## Ni₆GeSi₂ [#190], Cᵢ
r2SCAN results
E_bind (single C interstitial): -2.75 eV
ΔV on adding one C atom: 10.9 Å³
total magnetic moment of the cell with one extra C atom relative to the pristine cell: 0.00 μB

## Ni₄SnGe₃ [#11], Cᵢ
r2SCAN results
E_bind (single C interstitial): -2.87 eV
ΔV on adding one C atom: 16.1 Å³
total magnetic moment of the cell with one extra C atom relative to the pristine cell: 0.00 μB

## Ni₆Sn₂Si [#189], Cᵢ
r2SCAN results
E_bind (single C interstitial): -2.32 eV
ΔV on adding one C atom: 7.3 Å³
total magnetic moment of the cell with one extra C atom relative to the pristine cell: 0.00 μB